DFT results

Q: What does r2SCAN+rVV10 give for barium bismuth oxide (Ba6Bi3O2) (I4/mmm, tetragonal)?
A: The occupation n_5p per Ba atom is 5.9, the band center ε_5p − EF of occupied Ba states is -12.86 eV, the occupation n_6s per Bi atom is 1.8, the band center ε_6s − EF of occupied Bi states is -9.26 eV, the occupation n_6p per Bi atom is 4.7 and the band center ε_6p − EF of occupied Bi states is -0.64 eV.

Task: estimate the r2SCAN meta-GGA result for Rh5SnP (P4/mmm).
Answer: occupation n_4d per Rh atom 8.3, band center ε_4d − EF of occupied Rh states -2.63 eV, occupation n_5s per Sn atom 1.3, band center ε_5s − EF of occupied Sn states -8.62 eV, occupation n_5p per Sn atom 2.6 and band center ε_5p − EF of occupied Sn states -4.30 eV